Simulation summary

LAK on r2SCAN geometries predicts that an O atom (bonded to 2 In and 1 Ga; 1.83 Å from the defect) at interstitial H (charge +1; as a hydroxyl; nearest metals Ga at 2.6 Å, In at 2.6 Å, In at 2.8 Å, In at 3.0 Å and In at 3.3 Å) in amorphous oxide with a metal composition of In:Ga:Zn = 4:1:1 (remark: such values missed their lab check; a learned potential made the glass; the structure isn't a minimum in HSE06; includes a lasting rearrangement of the glass; the sign means little, as η is near 1) has a ¹⁷O quadrupole coupling constant (C_Q) of -3.55 MHz. HSE06 on r2SCAN geometries predicts that an O atom (bonded to 4 Zn; 3.01 Å from the defect) at an O vacancy with one H 2.3 Å away (charge -1; as H on metal; the missing O was bonded to 1 Ga and 3 Zn; the metals nearest to the vacant site are Ga at 1.5 Å, Zn at 1.7 Å, Zn at 1.7 Å, Zn at 2.6 Å and In at 3.4 Å) in amorphous oxide with a metal composition of In:Ga:Zn = 1:3:6 (remark: such values missed their lab check; a learned potential made the glass; metals trap two of the electrons, and in HSE06 such forms are almost never as stable as charge +1) has a ¹⁷O quadrupole coupling constant (C_Q) of -1.46 MHz. HSE06 on r2SCAN geometries gives an O atom (bonded to 2 In and 1 Zn; 3.96 Å from the defect) at interstitial H (charge +1; as a hydroxyl; nearest metals Ga at 2.4 Å, Ga at 2.6 Å, In at 2.8 Å, In at 3.1 Å and Zn at 3.3 Å) in amorphous InGaZnO4 of low density (5.24 g/cm³) (remark: such values missed their lab check; a learned potential made the glass; includes a lasting rearrangement of the glass) a ¹⁷O quadrupole coupling constant (C_Q) of 6.00 MHz. HSE06 on r2SCAN geometries gives an O atom (bonded to 3 In and 1 Zn; to 2 In and 1 Zn without the defect; 3.65 Å from the defect) at an O vacancy (charge +2; the missing O was bonded to 3 In; nearest metals In at 2.2 Å, In at 2.4 Å, In at 2.7 Å, Zn at 2.9 Å and In at 3.4 Å) in amorphous In-Zn-O with In:Zn = 5:1 (remark: such values missed their lab check; a learned potential made the glass) a ¹⁷O quadrupole coupling constant (C_Q) of 3.73 MHz. LAK on r2SCAN geometries gives an O atom (bonded to 2 In, 1 Ga and 1 Zn; 3.40 Å from the defect) at interstitial H (charge +1; as a hydroxyl; nearest metals Zn at 2.4 Å, Zn at 2.5 Å, Zn at 2.5 Å, In at 2.6 Å and In at 2.7 Å) in amorphous oxide with a metal composition of In:Ga:Zn = 5:1:3 (remark: such values missed their lab check; a learned potential made the glass; the structure isn't a minimum in HSE06; includes a lasting rearrangement of the glass) a ¹⁷O quadrupole coupling constant (C_Q) of 2.60 MHz. LAK on r2SCAN geometries predicts that an O atom (bonded to 3 Ga; 2.83 Å from the defect) at an O vacancy with one H 3.0 Å away (charge -1; as H on metal; the missing O was bonded to 3 Ga; the metals nearest to the vacant site are Ga at 1.5 Å, Ga at 1.8 Å, Ga at 2.3 Å, Ga at 3.2 Å and Ga at 3.5 Å) in amorphous Ga2O3 (remark: such values missed their lab check; a learned potential made the glass; metals trap two of the electrons) has a ¹⁷O quadrupole coupling constant (C_Q) of 5.67 MHz. LAK on r2SCAN geometries predicts that an O atom (bonded to 1 Ga and 2 Zn at 1.84 to 2.00 Å) in amorphous oxide with a metal composition of In:Ga:Zn = 1:1:4 (defect-free, quenched sample 6) (remark: such values missed their lab check; a learned potential made the glass) has a ¹⁷O quadrupole coupling constant (C_Q) of 4.60 MHz. HSE06 on r2SCAN geometries gives an O atom (bonded to 2 In and 1 Zn; 1.62 Å from the defect) at interstitial H (charge -1; as a hydroxyl; nearest metals Zn at 2.2 Å, In at 2.4 Å, In at 2.6 Å, Zn at 2.7 Å and Zn at 2.8 Å) in amorphous oxide with a metal composition of In:Ga:Zn = 2:1:3 (remark: such values missed their lab check; a learned potential made the glass; it may ionize in a larger cell; metals trap two of the electrons, and in HSE06 such forms are almost never as stable as charge +1) a ¹⁷O quadrupole coupling constant (C_Q) of 3.95 MHz. HSE06 on r2SCAN geometries gives an O atom (bonded to 4 Zn; 3.11 Å from the defect) at interstitial H (charge +1; as a hydroxyl; nearest metals Zn at 2.5 Å, Zn at 2.5 Å, Ga at 2.7 Å, Zn at 2.9 Å and Zn at 3.3 Å) in amorphous Ga-Zn oxide (Ga:Zn = 1:5) (remark: such values missed their lab check; a learned potential made the glass) a ¹⁷O quadrupole coupling constant (C_Q) of 3.17 MHz. LAK on r2SCAN geometries predicts that an O atom (bonded to 2 In and 2 Zn; 2.95 Å from the defect) at an O vacancy (charge +2; the missing O was bonded to 3 In and 1 Zn; nearest metals In at 2.2 Å, In at 2.4 Å, Zn at 2.7 Å, In at 2.7 Å and Zn at 2.9 Å) in amorphous oxide with a metal composition of In:Ga:Zn = 3:1:1 (remark: such values missed their lab check; a learned potential made the glass) has a ¹⁷O quadrupole coupling constant (C_Q) of 3.22 MHz. LAK on r2SCAN geometries gives an O atom (bonded to 1 In and 2 Ga; 3.88 Å from the defect) at an O vacancy (charge +2; the missing O was bonded to 3 Ga; nearest metals Ga at 1.6 Å, Ga at 2.3 Å, Ga at 3.0 Å, Ga at 3.2 Å and Ga at 3.3 Å) in amorphous oxide with a metal composition of In:Ga:Zn = 1:4:1 (remark: such values missed their lab check; a learned potential made the glass; includes a lasting rearrangement of the glass) a ¹⁷O quadrupole coupling constant (C_Q) of 5.48 MHz. r2SCAN gives an O atom (bonded to 3 In; 3.89 Å from the defect) at an O vacancy with one H 3.2 Å away (charge -1; as H on metal; the missing O was bonded to 1 In, 1 Ga and 2 Zn; the metals nearest to the vacant site are Ga at 1.5 Å, In at 1.9 Å, Zn at 2.2 Å, In at 3.0 Å and In at 3.6 Å) in amorphous In-Ga-Zn oxide (In:Ga:Zn = 2:1:2) (remark: such values missed their lab check; a learned potential made the glass; metals trap two of the electrons, and in HSE06 such forms are almost never as stable as charge +1) a ¹⁷O quadrupole coupling constant (C_Q) of 4.81 MHz and a quadrupolar asymmetry of 0.79.